First-principles data

When Ba4Mn4Sn3Ge (I4mm) is calculated with r²SCAN (remark: not the ground state), the bulk modulus K is 33 GPa.